Calculated properties

Calculations on gaseous [TiF4]2 with PBE0-D3(BJ) yield a shortest Ti-F distance (centre to ligand) of 1.734 Å, a longest Ti-F distance (centre to ligand) of 2.163 Å, an intrinsic atomic orbital charge on the central Ti of 1.79 e, a Bader charge on the central Ti of 2.50 e and a distance between the two central atoms of 3.283 Å.